Within r2SCAN+rVV10, the (11-20) 180° domain wall in R3c LiNbO3 (Y DW, biaxial strain ⊥ P_s: -1%) is found to have a d_mean(Li) inside a domain of 2.111 angstrom, a d_mean(Nb) inside a domain of 2.001 angstrom, a Li mean bond length (domain wall) of 2.122 angstrom, a Nb mean bond length (domain wall) of 1.989 angstrom, a mean lithium bond length at the transition state of the moving domain wall of 2.129 angstrom and a mean niobium bond length at the transition state of the moving domain wall of 1.989 angstrom.
Within PBEsol ΔSCF on r2SCAN+rVV10 geometries, a W atom (in F5W; bonded to 5 F, and to 2 Ge of the surface) of reacted WF6 (split into F5W (on Ge and Si) and F (on Si)) on buckled-dimer Si0.5Ge0.5(100)p(2×2) surface without adsorbates (surface concentration Γ = 0.82 nm⁻²) (remark: not checked against measurements; one random arrangement of the alloy; other products may be lower; less sure, as electrons probably drifted into a level that the hole pulls down; less sure for a transition metal in a compound) is found to have a W 4f7/2 core-level shift with respect to W bound to 6 F atoms in gaseous WF6 of -5.89 eV.
Within DD-PBE0 on HSE06 geometries, the B_Ga-F_i associate in wurtzite GaN (charge 0, spin 1/2, about Cs symmetry, nucleus: Ga with 4 N at 1.90 to 1.96 Å, 4.41 Å from the atom with the most spin, mean of 2 alike) is found to have a C_Q(⁶⁹Ga) of 7.01 MHz and a Voronoi spin population of the atom of 0.005 electrons.
Within rev-vdW-DF2, the band of the rock of GeH2 bonded to two Ge (mixed with the rock of GeH3 bonded to Ge; one mode per cell) at the reacting site after the step Ge2H6(g) → Ge2H5* + H* (at the two atoms of one dimer (bare Ge and bare Ge)) on Si(001)-(2×1) slab with the remaining surface sites passivated by hydrogen (2.4 nm² surface cell) (remark: the product may have lower forms) is found to have a wave number (harmonic) of 304 cm⁻¹.
Within rev-vdW-DF2, the reaction SiH3CH3* → SiH2CH3* + H* on Si-terminated MnP-type RhSi(011) (axes b < a < c) precovered with 8.8 CH3 per nm² (supercell area of 1.58 nm²) (remark: this method missed its lab check on clean surfaces' barriers; the layer has a lower arrangement that the search missed; the barrier may be too high, as the path starts above the reactants' lowest state; counts from the reactant's rearranged layer; the top may be too high, as its layer is in a higher form than the reactant's; the search may have missed a lower arrangement of the layer) is found to have a TS energy vs. gas-phase reactant of 0.98 eV.
Within PBEsol + non-self-consistent spin-orbit coupling on rescaled r2SCAN geometries, a free-standing 0.45 nm thick (101) film of Al3Hf (#139) (D0₂₂ structure, 5 atomic layers, Al-terminated on both faces with the cut 0.90 Å above the next Al layer, 300 K, current along [1-1-1]) (remark: not checked against measurements) is found to have a G_ball/W of 4.24 G₀/nm, a G_ballistic/A of 0.734 ×10¹⁵ S/m², a per-area ballistic conductance ratio (G/A)/(G/A)_bulk of 1.53 and a (σ/τ)/(σ/τ)_bulk at equal constant τ of 1.27.
A Hf atom (bonded to 4 O, and to 2 O of the surface) of intact adsorbed Hf(OtBu)4 on OH-terminated amorphous Al2O3 (7.2 OH nm⁻²) (surface concentration Γ = 0.45 nm⁻²) was studied in PBEsol ΔSCF on r2SCAN+rVV10 geometries (remark: its lab check passed, but had no case like this; one small patch, and a learned potential made the glass; the surface is metastable, as it has a lower form; partly dissociated, with a bond stretched by over 18%; its calibration, in a metal, may not carry over; a bond of the surface opens; less sure for a transition metal in a compound), where its Hf 4f7/2 binding energy (referenced to the vacuum level of the adsorbate-free surface, calibrated to one measured line) equals 21.15 eV.
Within r2SCAN+rVV10, perovskite CaTiO3 with 6 Ca replaced by Pb in a supercell of 8 formula units (orthorhombic Pmm2, single special quasirandom structure, stress-free, pseudocubic axes a ≤ b ≤ c) (remark: this method missed its lab check; functionals give different forms of the perovskite cell; the cell is polar, so this may be a frozen ferroelectric's response) is found to have a soft-mode wavenumber along a of 73 cm⁻¹, a frequency of the soft mode polarized along b of 93 cm⁻¹, a soft-mode frequency ω_s in the c direction of 132 cm⁻¹, a soft-mode dielectric strength normalised to the sum over all polar phonons (E ∥ a) of 0.12, a fraction of the b-axis ionic permittivity due to the soft mode of 0.25 and a soft-mode share of the c-axis lattice permittivity of 0.12.
gaseous Si(NEt2)2 (name: bis(diethylamido)silicon) was studied in G0W0@ωB97X-D3(BJ)//ωB97X-D3(BJ) (remark: not checked against measurements), where its ionisation energy of occupied level 20, counted from the highest, degenerate levels grouped equals 20.9 eV, its ionisation energy of occupied level 21, counted from the highest, degenerate levels grouped equals 23.1 eV, its ionisation energy of occupied level 22, counted from the highest, degenerate levels grouped equals 24.2 eV and its ionisation energy of occupied level 23, counted from the highest, degenerate levels grouped equals 27.5 eV.
An O vacancy (charge 0; 4.4 Å into the amorphous SiO2 from the interface; nearest its centre are Si at 1.3 Å, Si at 1.3 Å and O at 2.0 Å) in a stack of SiO2 on 4H-SiC(11-20) was studied in PBEsol on HSE06 geometries (remark: atoms' shifts narrowly missed their lab check; one small model of the interface), where its initial-state O 1s XPS shift produced by the defect at a single atomic site 2.7 Å from its center equals -0.07 eV, its initial-state Si 2p XPS shift produced by the defect at a single atomic site 3.4 Å from its center equals -0.02 eV, its initial-state O 1s XPS shift produced by the defect at a single atomic site 3.7 Å from its center equals -0.10 eV, its defect-induced chemical shift of the silicon 2p binding energy (initial state, one atom, 3rd highest value among 3 environments at 3.9 Å from the defect centre) equals -0.08 eV, its initial-state Si 2p core-electron binding energy shift (ΔCEBE) induced by the defect on one atom lying 3.9 Å from its centre, the 2nd of 3 classes at that radius from highest to lowest value equals 0.00 eV and its defect-induced Si 2p core-level binding energy shift (initial-state approximation, single atom at 3.9 Å from the defect centre, highest-valued of 3 groups there) equals 0.10 eV.
The Na_Mg-Sc_Mg associate in rock-salt MgO (charge 0, atom: Na with 6 O at 2.19 to 2.24 Å, part of the defect) was studied in PBEsol ΔSCF on r2SCAN geometries (remark: such values missed their lab check, which had only other elements), where its ΔE_B(Na 1s) relative to Na_Mg (q = -1) equals 0.50 eV.
A Ga atom (bonded to 4 O at 1.82 to 1.96 Å) in amorphous multicomponent oxide with In, Ga and Zn cations in a mole ratio of 1:3:6 (pristine, quenched model 6) was studied in LAK on r2SCAN geometries (remark: such values missed their lab check; a learned potential made the glass), where its ⁷¹Ga NMR quadrupolar coupling parameter C_Q equals 18.9 MHz.
O interstitial near the amorphous Al2O3/amorphous InGaZn4O7 interface (a-Al2O3, 0.1 Å from interface 1, 2 O (q = +2) or 2 Al + 3 Zn (q = -2) neighbors, E_F at a-InGaZn4O7 VBM, chemical potential from the O2 molecule) was studied in r2SCAN meta-GGA (remark: one site in one model; not converged with the cell's size; not checked against measurements), where its formation energy of the 0 charge state equals 1.27 eV.
Within PBEsol ΔSCF on r2SCAN+rVV10 geometries, an Al atom (in C2H5Al; bonded to C, and to 3 Pd of the surface) of reacted AlEt3 (split into C2H5Al (on Pd) and 2 × C2H5 (on Pd)) on bare Pd(111) surface (surface concentration Γ = 0.95 nm⁻²) (remark: not checked against measurements; other products may be lower) is found to have a core-level Al 2p3/2 binding-energy shift (relative to Al bonded to 3 C in gaseous AlEt3, after adding the adsorbate-free surface's work function) of -1.18 eV.
Within r2SCAN+rVV10, the reaction HF(g) → HF(surface, split or whole) on restructured a-Si3N4 with NH2 and NH groups after adsorption of 5.2 HF molecules per nm² (1.16 nm² supercell) (remark: not checked against measurements; a rebuilt layer, which a real surface needn't reach; its edge-sharing tetrahedra may be unusually reactive; one patch of a glass that a learned potential made; the starting surface has a lower form) is found to have a mean energy change of the reaction on going from 3.4 nm⁻² to this coverage of -1.31 eV.
Within PBEsol ΔSCF on r2SCAN+rVV10 geometries, a Zr atom (bonded to 4 Cl, and to 2 N of the surface) of intact adsorbed ZrCl4 on NH2-, OH- and NH-terminated amorphous Si2N2O (1.7, 3.4 and 3.4 per nm², respectively) (surface concentration Γ = 0.85 nm⁻²) (remark: not checked against measurements; one small patch, and a learned potential made the glass; the surface is metastable, as it has a lower form; less sure for a transition metal in a compound) is found to have a Zr 3d5/2 core-level shift with respect to Zr bound to 4 Cl atoms in gaseous ZrCl4 of -2.00 eV.
Within r2SCAN meta-GGA, a Si dangling bond (backed by three Si, a model of the Pb1 centre) with Al in place of the Si near the interface of (001) silicon with a Si4O5N2 overlayer (1.1 angstroms inside the silicon from interface 2) (remark: one site in one model; one charge is only metastable; the same calculation in HSE06 missed its lab check) is found to have an E(+1/0) − E_V, with E_V of Si of -0.30 eV.
B on Ga's site next to Ga on As's site in zinc-blende GaAs (F-43m) (charge +1, spin 1/2, about Cs symmetry) was studied in HSE06 hybrid DFT (remark: probably depends on the cell's size), where its total spin population on the As atoms equals 0.39 electrons, its total spin population on the B atoms equals -0.01 electrons and its total spin population on the Ga atoms equals 0.61 electrons.
Within r2SCAN on r2SCAN+rVV10 geometries, an S atom (in SH; bonded to H, and to 2 Zn of the surface) of reacted H2S (split into SH (on Zn) and H (on O)) on clean wurtzite ZnO(10-10) (surface concentration Γ = 0.75 nm⁻²) (remark: other products may be lower) is found to have a Bader charge on S in the ground state of -0.40 e, a Bader charge on S in the core-hole state, including the charge of the hole of -0.26 e and an adsorbate's uptake of Bader electrons in response to core ionisation (overstates the charge transfer) of 0.42.
Within r2SCAN ΔSCF on r2SCAN+rVV10 geometries, an O atom (in NO; bonded to N, and to Si of the surface) of reacted NO (turned into CH3NO (with CH3 from the slab, on Si)) on amorphous SiO2 with 4.1 Si-CH3 groups/nm² (surface concentration Γ = 0.69 nm⁻²) (remark: its lab check passed, but had no case like this; one small patch, and a learned potential made the glass; other products may be lower) is found to have an O 1s binding energy (referenced to the vacuum level of the adsorbate-free surface, calibrated to one measured line) of 538.28 eV, a XPS chemical shift of O 1s from the substrate component of 0.95 eV, an initial-state contribution to the O 1s core-level shift relative to the substrate peak of 1.04 eV and a screening component of the substrate-referenced oxygen 1s binding-energy shift of -0.09 eV.
The etch step (*F)(*P)(*PF)2InF2 → the surface without it + InF3(g) (InF3 leaving; once the site has reacted with 3 F2) on pristine InP(110) surface (1.47 nm² supercell) was studied in ωB97M-V//r2SCAN+rVV10 (remark: not checked against measurements; a lower path may exist; it's only for a move to another site; other bonds change too; the saddle may be that of another motion), where its max_(i<j) (E_j − E_i) along the reaction path, including desorption equals 2.49 eV.
the reaction NH* → H* + N* on Al/Cu-terminated θ-CuAl2(101) was studied in r2SCAN+rVV10//rev-vdW-DF2 (remark: not checked against measurements; the surface itself rearranges), where its reaction energy with each species adsorbed separately equals -0.05 eV.
A Ti_Al center in rhombohedral perovskite LaAlO3 (charge-state-specific ground-state geometry) was studied in r2SCAN meta-GGA (remark: rough, as the host's stress is far from linear; not checked against measurements), where its lowest principal value of the defect elastic dipole, q = +1, Fermi energy at the valence-band maximum (expansion positive) equals 6.6 eV, its elastic dipole tensor, middle principal component, q = +1, E_F at VBM, positive if the defect expands the lattice equals 7.3 eV and its maximum eigenvalue of the elastic dipole tensor P_ij for q = +1 and E_F = E_VBM (positive = expansive) equals 7.3 eV.
A recoiling Hf atom in HfO2 (baddeleyite-type P2_1/c (a < b < c, β = 99°), 7-fold coordinated by O, 192 atoms, T = 0 K, PKA direction [0.39 -0.19 -1], 57° from the direction toward a bonded neighbour, passing 1.2 Å from the O atom 3.5 Å ahead, one run at E_PKA = 42.8 eV) was studied in r2SCAN molecular dynamics (remark: may be off, as a trajectory didn't conserve energy well), where its time of maximum potential energy equals 155.6 fs, its PKA displacement at the potential energy maximum equals 3.90 angstrom, its d_min(Hf–Hf) reached in the cell equals 2.20 angstrom, its minimum Hf–O distance reached in the cell equals 1.61 angstrom and its d_min(O–O) reached in the cell equals 1.94 angstrom.